First-principles data

At the RPBE level, a 3-atom Ni cluster on Co(0001) (lowest flat-lying form) shows a r_min(Ni-Ni) within the cluster of 2.44 Å, a shortest bond length to surface Co of 2.37 Å, a Q_Bader of the cluster of -0.11 e, a net Hirshfeld spin moment of the cluster of 2.7 μ_B and a cluster–support adhesion energy, E_adh (gas-phase cluster fixed in the adsorbed geometry as reference, positive for binding) of 6.38 eV.
At the r2SCAN+rVV10 level, the Ni_2 cluster on Ru(0001) with a 1/4 ML (2×2) O overlayer in hcp hollow sites (lowest-energy 2D structure, lying flat) (remark: the slab's magnetism may be an artefact) shows a r_min(Ni-Ni) within the cluster of 2.29 Å, a shortest bond length to surface O of 1.95 Å, a Q_Bader of the cluster of 0.55 e, a net Hirshfeld spin moment of the cluster of 1.8 μ_B and a cluster–support adhesion energy, E_adh (gas-phase cluster fixed in the adsorbed geometry as reference, positive for binding) of 5.52 eV.
According to r2SCAN+rVV10, Ni_5 cluster on the clean MgO(100) surface (lowest-energy 2D structure, lying flat) (remark: the flat form isn't level) has a r_min(Ni-Ni) within the cluster of 2.23 Å, a shortest bond length to surface O of 1.97 Å, a Q_Bader of the cluster of -0.45 e, a net Hirshfeld spin moment of the cluster of 4.2 μ_B and a cluster–support adhesion energy, E_adh (gas-phase cluster fixed in the adsorbed geometry as reference, positive for binding) of 4.29 eV.
According to r2SCAN+rVV10, Ni_6 cluster on the clean NiAl(110) surface (lowest in energy among the heaped or upright isomers) has a r_min(Ni-Ni) within the cluster of 2.31 Å, a shortest bond length to surface Al of 2.29 Å, a Q_Bader of the cluster of -1.93 e, a net Hirshfeld spin moment of the cluster of 4.6 μ_B and a cluster–support adhesion energy, E_adh (gas-phase cluster fixed in the adsorbed geometry as reference, positive for binding) of 11.03 eV.
At the r2SCAN+rVV10 level, Ni_4 cluster adsorbed on a freestanding MoS2 monolayer with a top-side S vacancy concentration of 1/16 (lowest in energy among the heaped or upright isomers) shows a r_min(Ni-Ni) within the cluster of 2.30 Å, a shortest bond length to surface S of 2.23 Å, a Q_Bader of the cluster of 0.60 e, a net Hirshfeld spin moment of the cluster of 2.4 μ_B and a cluster–support adhesion energy, E_adh (gas-phase cluster fixed in the adsorbed geometry as reference, positive for binding) of 7.36 eV.
At the r2SCAN+rVV10 level, Ni_2 cluster on monolayer WSe2 (lowest in energy among the heaped or upright isomers) shows a r_min(Ni-Ni) within the cluster of 2.16 Å, a shortest bond length to surface Se of 2.27 Å, a Q_Bader of the cluster of 0.12 e, a net Hirshfeld spin moment of the cluster of 2.0 μ_B and a cluster–support adhesion energy, E_adh (gas-phase cluster fixed in the adsorbed geometry as reference, positive for binding) of 2.36 eV.